Calculated properties

Compound & System & Method & Remark & Result \\
\hline
bare amorphous Al2O3 & surface Al atom (bonded to 4 O; 2.2 Å below the adsorbate-free surface's top heavy atom) beside intact adsorbed pyridine, coverage 0.90 per nm² & HSE06 ΔSCF on r2SCAN+rVV10 geometries & one small patch, and a learned potential made the glass; its calibration, in a metal, may not carry over; a bond of the surface opens & core-level Al 2p3/2 binding energy (from the vacuum level of the adsorbate-free surface, calibrated to one measured line) 80.35 eV \\
F/AlN(0001) at θ = 0.75 F per surface Al & surface Al atom (bonded to 3 N, and to C of the adsorbate; 1.7 Å below the adsorbate-free surface's top heavy atom) beside intact adsorbed InMe3, adsorbate coverage of 1.00 per nm² & PBEsol ΔSCF on r2SCAN+rVV10 geometries & its lab check passed, but had no case like this; the slab has an unscreened polarization field; partly dissociated, with a bond stretched by over 18%; the slab's own field lowers the top's lines by roughly 0.55 eV against the substrate's; its calibration, in a metal, may not carry over; at best metastable, as a reacted form is lower; a bond of the surface opens & core-level Al 2p3/2 binding energy (from the vacuum level of the adsorbate-free surface, calibrated to one measured line) 79.21 eV \\
clean Al(111) & surface Al atom (bonded to 8 Al, and to C of the adsorbate; 0.2 Å above the adsorbate-free surface's top heavy atom) beside intact adsorbed HCOOH, adsorbate coverage of 0.91 per nm² & RPBE ΔSCF on r2SCAN+rVV10 geometries & its lab check passed, but had no case like this & core-level Al 2p3/2 binding energy (from the Fermi level, calibrated to one measured line) 72.63 eV; core-level Al 2p3/2 binding-energy shift (relative to the substrate's own line) -0.02 eV \\